Calculated properties

Q: What does r2SCAN give for CuAu2ZnGa in P21/m?
A: The R(450 nm) is 67 %, the R(550 nm) is 70 %, the R(633 nm) is 73 % and the R(650 nm) is 74 %.

Q: What does r2SCAN give for MnGe2 in I4/mcm?
A: The R(450 nm) is 57 %, the R(550 nm) is 53 %, the R(633 nm) is 55 % and the R(650 nm) is 55 %.

Q: What does r2SCAN give for V₃Ru in Fm-3m?
A: The R(450 nm) is 59 %, the R(550 nm) is 62 %, the R(633 nm) is 64 % and the R(650 nm) is 64 %.

Task: estimate the r2SCAN result for Ba₂Au₃Ga in Fmmm.
Answer: R(450 nm) 50 %, R(550 nm) 56 %, R(633 nm) 54 % and R(650 nm) 55 %

Q: What does r2SCAN give for HfZr2Ru3 in P4/mmm?
A: The R(450 nm) is 48 %, the R(550 nm) is 49 %, the R(633 nm) is 53 % and the R(650 nm) is 54 %.

Q: What does r2SCAN give for La₃Rh₂Ag₂Si₄ in Immm?
A: The R(450 nm) is 42 %, the R(550 nm) is 43 %, the R(633 nm) is 44 % and the R(650 nm) is 44 %.

Task: estimate the r2SCAN result for TiRhIrGe in I-4m2.
Answer: R(450 nm) 54 %, R(550 nm) 52 %, R(633 nm) 54 % and R(650 nm) 54 %

Task: estimate the r2SCAN result for Sc₅NiPd₄ in P4/mmm.
Answer: R(450 nm) 26 %, R(550 nm) 41 %, R(633 nm) 52 % and R(650 nm) 54 %

Task: estimate the r2SCAN result for ScMg2In4 in Cmmm.
Answer: R(450 nm) 64 %, R(550 nm) 66 %, R(633 nm) 64 % and R(650 nm) 65 %

Q: What does r2SCAN+rVV10 give for Sr3La3ScTe8 in R-3m?
A: The R(450 nm) is 31 %, the R(550 nm) is 22 %, the R(633 nm) is 17 % and the R(650 nm) is 16 %.

Q: What does r2SCAN give for BaPd₂Pt in R-3m?
A: The R(450 nm) is 51 %, the R(550 nm) is 54 %, the R(633 nm) is 52 % and the R(650 nm) is 52 %.

Task: estimate the r2SCAN result for TiNbMnRh in P4mm.
Answer: R(450 nm) 54 %, R(550 nm) 57 %, R(633 nm) 61 % and R(650 nm) 61 %

Task: estimate the r2SCAN result for ZrPtCu₄ in F-43m.
Answer: R(450 nm) 53 %, R(550 nm) 58 %, R(633 nm) 46 % and R(650 nm) 43 %

Task: estimate the r2SCAN+rVV10 result for SrCa₂F in Fd-3m.
Answer: R(450 nm) 44 %, R(550 nm) 58 %, R(633 nm) 57 % and R(650 nm) 57 %

Task: estimate the r2SCAN result for Sr2Au3In2 in Cmcm.
Answer: R(450 nm) 52 %, R(550 nm) 53 %, R(633 nm) 54 % and R(650 nm) 55 %

Task: estimate the r2SCAN result for Hf3Zr3CoAs2 in P-62m.
Answer: R(450 nm) 48 %, R(550 nm) 51 %, R(633 nm) 55 % and R(650 nm) 56 %